Computed values

We ran r2SCAN meta-GGA on (111) cleavage with Li replacing Ir atoms at the fracture plane in Ir (iridium) [No. 225] (lithium sheet concentration 3.91/nm², equivalent to 1 in every 4 primitive planar cells, neutral supercell, split at an interlayer distance of 2.22 Å) (remark: this method missed its lab check) and found that its E$_{seg}$ per Li atom (bulk → relaxed cleavage surface, negative values weaken cohesion) is 0.01 eV and its relative change in relaxed work of separation with respect to the pure crystal is 0.2 %.